Simulation summary

Task: estimate the GGA-PBEsol result for AgBi2F8 (No. 12).
Answer: energy of formation -2.07 eV/atom